First-principles data

Sr5NbV3O15 (space group No. 156) by PET-OMAD-S (machine-learned potential) (remark: doubtful: the cell and its end members may not have kept one structure) => ΔH_mix relative to Sr5Nb4O15 (P-3m1) and Sr5V4O15 (P-3m1) -9.36 meV/atom
Sr2Ni2As2N (space group No. 12), (010) facet, t_film = 4.0 Å by r²SCAN => surface energy γ 1.0 J/m^2
Ir2Pt (space group P-3m1) by PET-OMAD-S (machine-learned potential) => E_form 0.0 eV per atom
RaAg2SnS4 (space group I222), (010) surface, 3.6 Å film by HSE06 => surface energy γ 0.2 J/m^2